r²SCAN with HSE06 band edges gives Sc3Si5 on InAs(001) (remark: this method failed a lab check: a barrier's change between two contacts on one III–V crystal; this method failed a lab check: a barrier's change between two nitrides or other such compounds on Si or Ge) an n-type barrier height of -0.651 eV and a p-type barrier height of 0.900 eV.
r²SCAN+rVV10 with HSE06 band edges predicts that β-PbF2(111) covered by hexagonal La(0001) (remark: this method failed a lab check: a barrier's change between two metals on one substrate) has an n-type barrier height of 1.69 eV and a p-type barrier height of 3.73 eV.